Simulation summary

DD-PBE0 + transition-state theory with r2SCAN prefactors run on H_O in a-InGaZnO₄ (cooling rate 270 K/ps), mean value over the sites (remark: a learned potential made the glass; not checked against measurements; in r2SCAN it would probably ionise first at some sites) finished: log10 of the hop rate (s⁻¹) for the lowest-barrier jump of metal-bound H to form a hydroxyl, charge state +1, 100 °C = -4.1, log10 of the hop rate (s⁻¹) for the lowest-barrier jump of metal-bound H to form a hydroxyl, charge state +1, 250 °C = 0.9, log10 of the hop rate (s⁻¹) for the lowest-barrier jump of metal-bound H to form a hydroxyl, charge state +1, 400 °C = 3.7